formula	space group	functional	remark	magnetization M [μB per atom]	measured
K2Cd(N3)4	C222	r²SCAN	-	0.00	-
ordered MoBr1.5Cl1.5	Amm2	r²SCAN+U+rVV10	-	0.00	-
Cs3Hf2F11	I4/mmm	r²SCAN	-	0.00	-
Li6Ni13Si6O32	C2/m	r²SCAN+U	the magnetic order is undecided	0.32	-
LaAu2Sn	R-3m	r²SCAN	-	0.00	-
FeS	C2	r²SCAN+rVV10	-	0.00	-
Y3CdN	Pm-3m	r²SCAN	-	0.00	-
NiFe2F6	P42/mnm	r²SCAN+U	-	0.00	-
Li2InAlSe4	Pc	r²SCAN+rVV10	-	0.00	-
W2TcIr	Pmm2	r²SCAN	-	0.00	-
RbOsOF4	C2/m	r²SCAN+rVV10	-	0.00	-
HfCo3	Fm-3m	r²SCAN	-	1.07	HfCo3 (C15, Fd-3m): saturation moment per atom = 0.09 μB
PdP2O6	Pmna	GGA-PBE	-	0.00	-
PrNiTeO6	C2	r²SCAN	4f moments left out	0.00	-
NiAuSn2	P-3m1	r²SCAN	-	0.00	-
CaGa2	P63/mmc	r²SCAN	-	0.00	-
Pt2Si	P-62m	r²SCAN	-	0.00	-
Ba2MnUO6	Fm-3m	r²SCAN+U	-	0.50	-
TmAgSi	P-62m	r²SCAN	4f moments left out	0.00	-
NbBO4	I41/a	GGA-PBE	-	0.00	-
FeTiO3	Cm	r²SCAN+U	-	0.40	-
La5Fe2O12	C2	r²SCAN+U	-	0.37	-
RbCr2AsTe2	P-6m2	r²SCAN+rVV10	-	0.00	-
B2CSe	I-42d	r²SCAN	-	0.00	-
RbSCN	Cm	r²SCAN	-	0.00	-
CoMn2F6	P2/m	r²SCAN+U	-	0.78	-
Li2BaSiSe4	Ama2	HSEsol	-	0.00	-
CsSn2Br4Cl	I4/mcm	r²SCAN+rVV10	-	0.00	-
Zr2SnGeTe2	P4/nmm	r²SCAN	-	0.00	-
Mn3Co6Ge2As	P-3m1	r²SCAN	-	1.33	-
C3H3S2I	Cmcm	r²SCAN+D4	-	0.00	-
InTaS2	R3m	r²SCAN+rVV10	-	0.00	-